{"compound": "Hf3ZrS8", "space_group": "R-3m", "system": "sheet, 2 layers", "method": "r2SCAN+rVV10", "calculated band gap [eV]": 1.5}
{"compound": "cubic TaCo2Al", "space_group": "Fm-3m", "system": "Mn dopant on an Al site (MnAl), 1 out of 8", "method": "DFT-PBEsol", "energy of substitution [eV]": 1.4}
{"compound": "orthorhombic Al7P2As5", "space_group": "Imm2", "system": "neutral vacancy on the P sublattice (VP), supercell of 28 atoms", "method": "DD-RSH-CAM", "calculated largest Eg near the Fermi energy [eV]": 0.683, "calculated ε(lowest unoccupied) − ε(highest occupied) [eV]": 0.479, "total spin magnetic moment of the cell [μB]": 1, "highest spin moment of any atom [μB]": 0.093}
{"compound": "tetragonal Ba2TiSe4(100) surface", "space_group": "I4/mmm", "system": "9.8 Å thick", "method": "DFT-r2SCAN", "average nearest-neighbor distance [Å]": 2.716, "distance between the top and bottom atomic planes of the slab [Å]": 8.229, "minimum distance between any two atoms [Å]": 2.354}
{"compound": "ScInCrO6", "space_group": "Fmm2", "method": "GW (G0W0 from r2SCAN)", "strong optical absorption onset E_onset at 10 μm⁻¹ [eV]": 4.335, "R(589 nm) [%]": 14.69, "real refractive index (589 nm)": 2.243, "589 nm extinction coefficient": 0.000, "real refractive index (193 nm)": 2.154, "193 nm extinction coefficient": 1.284}
{"compound": "cubic WAl12", "space_group": "Im-3", "system": "vanadium dopant on a W site, 1 out of 4", "method": "optB88-vdW", "remark": "doubtful: it includes the strain energy of another functional's geometry", "energy of substitution [eV]": 0.1}
{"compound": "Sc5NiAg4", "system": "(110) thin film, thickness t ≈ 9 Å (ordered-cell indices)", "method": "rev-vdW-DF2", "density of electronic states g(E) within roughly 0.2 eV on either side of the Fermi level [states/eV per atom]": 0.986}
{"compound": "orthorhombic Hf4IrZn3", "space_group": "Pmmm", "method": "rev-vdW-DF2", "density of electronic states g(E) within roughly 0.4 eV on either side of the Fermi level [states/eV per atom]": 0.542}
{"compound": "monoclinic MnI2O6", "space_group": "P21", "system": "N dopant on an O site (NO) (site 6 of 6), doped with 8.33% nitrogen", "method": "DD-r2SCANH", "remark": "not the ground state; doubtful", "calculated largest Eg near the Fermi energy [eV]": 2.233}
{"compound": "hexagonal MnWIr6", "space_group": "P-6m2", "method": "DFT-PBEsol", "remark": "not the ground state", "density of electronic states g(E) within roughly 0.4 eV on either side of the Fermi level [states/eV per atom]": 0.754, "DOS spin polarization near EF [%]": 38.72, "modulus of rigidity (Hill average) [GPa]": 185.6, "Young's modulus (Voigt–Reuss–Hill average) [GPa]": 473.2, "maximum zone-centre vibrational frequency of the computational cell [cm⁻¹]": 216.9, "highest spin moment of any atom [μB]": 2.575}
{"compound": "cubic HfCoNiGa(110) surface", "space_group": "F-43m", "system": "4.2 Å thick", "method": "DFT-r2SCAN", "E_vac − EF [eV]": 4.0}
{"compound": "tetragonal CsRb2IrO4", "space_group": "I-4m2", "system": "S dopant on an O site (SO), 1 out of 16", "method": "DFT (LDA)", "calculated ε(lowest unoccupied) − ε(highest occupied) [eV]": 0.000}
{"compound": "GaAl5", "space_group": "P-6m2", "method": "DFT-PBEsol", "remark": "doubtful", "density of electronic states g(E) within roughly 0.2 eV on either side of the Fermi level [states/eV per atom]": 0.375}
{"compound": "RuIr3", "space_group": "Pm-3m", "system": "(111) surface, 6.6 Å film", "method": "TM", "E_vac − EF [eV]": 5.2}
{"compound": "dolomite-type CaB2SnO6", "system": "neutral vacancy on the Ca sublattice (VCa), supercell of 40 atoms", "method": "DFT-r2SCAN", "mean radial shift ⟨Δr⟩ of the defect's first neighbours (negative if inward) [Å]": 0.060, "greatest distance moved by any host atom [Å]": 0.060}
{"compound": "Ti5In3", "space_group": "P63/mcm", "system": "Pb substituting for In, 1 in 12", "method": "DFT (LDA)", "remark": "doubtful: it includes the strain energy of another functional's geometry", "energy of substitution [eV]": -0.3}